An O atom (bonded to 2 In, 1 Ga and 1 Zn; 3.17 Å from the defect) at an O vacancy holding one H (charge -1; as H on metal; the missing O was bonded to 2 In and 1 Zn; nearest metals In at 2.0 Å, In at 2.1 Å, Zn at 2.4 Å, Ga at 2.8 Å and Ga at 2.9 Å) in am-InGaZnO4 was studied in DFT-r2SCAN (remark: such values missed their lab check; a learned potential made the glass; metals trap two of the electrons, and in HSE06 such forms are almost never as stable as charge +1), where its ¹⁷O quadrupole coupling constant (C_Q) equals -2.71 MHz and its quadrupole asymmetry parameter η equals 0.72.